* In4PSb3 (P3m1): vdW-DF formation energy -0.13 eV/atom
* cubic antiperovskite Na3TeH: LDA V/N 19.7 Å^3/atom
* BaSrFe2C6 (Fm-3m), on the lattice of BaSrFe2O6: HSE electronic density of states near the Fermi level (within about 0.2 eV) 0.369 states/eV per atom, near-E_F spin polarization 62.16 %, highest spin magnetic moment among all atomic sites 2.213 Bohr magnetons
* Sc2AgGa3 (P3m1): GGA-PBEsol V/N 17.9 Å^3/atom
* CsK2Ag3C6 (C2/m): r2SCAN+rVV10 calculated bandgap energy 2.67 eV
* InSnSb (P3m1): HSE bulk modulus B 37 GPa
* IrCuZnSn (I-4m2): r2SCAN+SOC electronic density of states near the Fermi level (within about 0.2 eV) 0.361 states/eV per atom, Fermi-surface average of v_F 4.907 10⁵ m/s
* NaSrP (P-62m): GGA-PBEsol electron band mass 0.19 m_0
* ZnGa2Te4 (P-42m): r2SCAN50 calculated direct gap E_g,dir 3.617 eV; vs observed: ZnGa2Te4 (defect chalcopyrite, I-4): band gap = 1.35 eV (298 K, structure assignment uncertain)
* ZnCdSe2 (P3m1), superlattice with a 1 + 1 repeat: r²SCAN Γ-point frequency of the computational cell's topmost phonon branch 208.2 cm⁻¹
* ZrNi2Cu3 (P6/mmm): HSE formation energy -0.11 eV/atom
* Ta3NbSe8 (R-3m): BEEF-vdW V/N 24.2 Å^3/atom
* Hf4O (Pm-3m): LDA V/N 17.0 Å^3/atom
* LuScTe2BrCl (Pmm2), ε_biax = -1.5% in the (001) plane: HSE06+D3 (remark: without LO-TO splitting) highest optical phonon frequency at Γ 286 cm⁻¹
* ScNb3 (P63/mmc): r²SCAN calculated bandgap energy 0.00 eV
* Ga4N2PAs (I-4): HSE calculated bandgap energy 1.91 eV
* WMoRu4Rh2 (Amm2): PET-OMAD-S (machine-learned potential) formation energy -0.17 eV/atom
* BaSi2 (P6/mmm), ε_[11-20] = +1%, uniaxial: revTPSS electronic density of states near the Fermi level (within about 0.2 eV) 0.569 states/eV per atom, Fermi-surface average of v_F 5.669 10⁵ m/s, strain energy E_s 0.177 meV atom⁻¹, applied uniaxial stress (σ > 0 for tension) 0.299 GPa
* TiRh2Zn (Pmmm): r2SCAN+SOC V/N 13.9 Å^3/atom
* SrZrN2 (R-3m): HSE03 V/N 14.4 Å^3/atom
* Pb2GeSi9 (P3m1): GGA-PBEsol electronic density of states near the Fermi level (within about 0.4 eV) 0.212 states/eV per atom, G_H 33.49 GPa, VRH Young's modulus 87.01 GPa, C11 117.8 GPa, C12 55.01 GPa, C13 41.19 GPa
* Cs3AsO4 (P63): HSE calculated direct gap E_g,dir 3.831 eV, G_H 2.49 GPa, VRH Young's modulus 6.69 GPa, C11 7.44 GPa, C12 5.55 GPa, C13 6.89 GPa
* C40 NbSi2 (P6422): GGA-PBEsol (remark: without LO-TO splitting) highest optical phonon frequency at Γ 398 cm⁻¹
* SnNb4Ge5 (R3m): PET-MAD-S 1.6 (machine-learned potential) formation energy 0.09 eV/atom